[HSE06] Sr₃La₃Si₄ (C2, monoclinic), neutral Si vacancy defect (site 2 of 3), 30-atom cell, chemical potentials of the pure elements (remark: doubtful: it includes the strain energy of another functional's geometry): formation energy E_f = 1.78 eV
[SevenNet-l3i5+D3(BJ) (machine-learned potential)] Ga₄NP₂As (P-4m2, tetragonal), neutral As vacancy defect, 32-atom cell, chemical potentials of the pure elements: formation energy E_f = 2.23 eV